With RPBE//rev-vdW-DF2, we obtain for *CH<sub>3</sub>CH(CH<sub>3</sub>)NC(CH<sub>3</sub>)NC(CH<sub>3</sub>)CH<sub>3</sub> + *O → *CH<sub>3</sub>CH(CH<sub>3</sub>)NC(CH<sub>3</sub>)NC(CH<sub>2</sub>)CH<sub>3</sub> + *OH on Cu(111) (remark: not checked against measurements) a surface reaction energy ΔE, each adsorbate in its own cell of -0.67 eV. With DD-PBE0 on HSE06 geometries, we obtain for the Fe interstitial (Fe<sub>i</sub>) in monoclinic hafnium(IV) oxide (charge +1, spin 3/2, about Ci symmetry, nucleus: O with 4 Hf at 2.16 to 2.26 Å, 3.11 Å from the atom with the most spin, mean of 2 alike) a ¹⁷O hyperfine coupling (A<sub>xx</sub> + A<sub>yy</sub> + A<sub>zz</sub>)/3 of 1.31 MHz, a uniaxial hyperfine constant b of the oxygen-17 nucleus (A∥ = a + 2b) of -0.16 MHz and an integrated spin magnetization in the atom's Voronoi volume of -0.010 electrons. With scalar-relativistic r2SCAN, we obtain for the chlorine–zirconium neutral-atom pair in isolation (lowest electronic state found, unrestricted calculation) a N↑ − N↓ at 1.2 Å separation of 3, a N↑ − N↓ at 1.3 Å separation of 3, a N↑ − N↓ at 1.4 Å separation of 1, a N↑ − N↓ at 1.5 Å separation of 1, a N↑ − N↓ at 1.6 Å separation of 1 and a N↑ − N↓ at 1.8 Å separation of 1. Calculations on CaGa<sub>2</sub> in P6<sub>3</sub>/mmc (r²SCAN geometry) with r2SCAN+SOC + Boltzmann transport with a constant mean free path (remark: the same calculation in r2SCAN missed its lab check; the mean Hall coefficient's sign depends on the scattering that is assumed) yield an ordinary Hall coefficient R<sub>0</sub> at 295 K in a weak field parallel to a (negative for electron-like carriers) of -0.802 ×10⁻¹⁰ m³/C, a low-field ordinary Hall coefficient R<sub>H</sub> at 295 K for B ∥ c of -18.7 ×10⁻¹⁰ m³/C and a direction-averaged initial slope dρ_H/dB of the ordinary Hall resistivity at 295 K (negative if electron-like) of -6.77 ×10⁻¹⁰ m³/C. With r2SCAN+rVV10, we obtain for the reaction Al* + 3 F* + 2 Hhfac(g) → AlF(hfac)2(g) + 2 HF(g) at the added Al atom (originally bonded to 5 F) on alpha-AlF<sub>3</sub> (01-12) slab with one surplus AlF<sub>3</sub> formula unit on the surface (1.92 nm² surface cell) (remark: this method missed its lab check on which materials etch) an overall reaction energy per removed atom of 2.44 eV. With dielectric-dependent range-separated hybrid r2SCAN, we obtain for vanadium on Mo's site beside an adatom of H in free-standing monolayer 2H-MoS2 (remark: such values missed their lab check) a (0/1+) CTL above the VBM of 0.14 eV, a (0/1+) CTL below the CBM of 2.61 eV, an ε(+1/0) vs. vacuum of -6.52 eV, a (1-/0) CTL above the VBM of 2.54 eV, a (1-/0) CTL below the CBM of 0.22 eV and an ε(0/-1) vs. vacuum of -4.12 eV. With r2SCAN + Boltzmann transport with a constant mean free path, we obtain for Pt2In3 in P-3m1 (r2SCAN structure) (remark: not checked against measurements) a transverse orbital magnetoresistance Δρ/ρ at Bλ = 100 T nm (averaged over three axes) of 0.98 %, a transverse orbital magnetoresistance Δρ/ρ at Bλ = 1000 T nm (averaged over three axes) of 29 %, an orbital LMR at B × MFP = 100 T nm (mean of three axes) of 0.47 % and an orbital LMR at B × MFP = 1000 T nm (mean of three axes) of 11 %. With RPBE//rev-vdW-DF2, we obtain for the (1 0 3) zirconium trialuminide surface in I4/mmm (outer planes as cut: Al/Al/Al/Al at depths of 0.0/0.4/0.8/1.2 Å, number 1 by rising energy of 2 such terminations, which differ deeper down, axes: 4.0 × 4.0 × 17.3 Å) (remark: not checked against measurements) a surface energy (at mid-range chemical potentials) of 1.40 J/m². Calculations on the decomposition of surface-bound CHCHC(O)CHCHC to surface-bound CCHCHC(O)CHC and hydrogen adatom on Mo(110) with rev-vdW-DF2 (remark: this method missed its lab check) yield an activation barrier relative to the adsorbed reactant of 0.74 eV. With r2SCAN-D4//ωB97X-D3(BJ), we obtain for gaseous FeBr (name: iron monobromide) (remark: not checked against measurements) an E(neutral) − E(anion) at the anion's equilibrium geometry of 1.80 eV. With r2SCAN-D4//ωB97X-D3(BJ), we obtain for the dissociative attachment reaction e⁻ + [AlH<sub>3</sub>]2(g) → AlH<sub>3</sub>⁻(g) + AlH<sub>3</sub>(g) (remark: not checked against measurements) a thermodynamic energy threshold E<sub>thr</sub> at 0 K of 1.02 eV. Calculations on the reaction O-H* + MoF6 → O-MoF5* + HF on β-Si<sub>3</sub>N<sub>4</sub>(0001) with 6.0 OH/nm² and 6.0 NH/nm² (1.50 nm² slab cell, gas phase at 10 Pa) with transition-state theory on optB88-vdW//r2SCAN+rVV10 (remark: r2SCAN+rVV10 missed its lab check on sticking probabilities; includes a surface proton's move; the slab has a lower form) yield a log10(r<sub>net</sub> / s⁻¹) per site at 150 °C, competing reactions neglected of -4.9, a log10(r<sub>net</sub> / s⁻¹) per site at 250 °C, competing reactions neglected of -3.9, a log10(r<sub>net</sub> / s⁻¹) per site at 350 °C, competing reactions neglected of -3.3 and a log10(r<sub>net</sub> / s⁻¹) per site at 450 °C, competing reactions neglected of -2.8.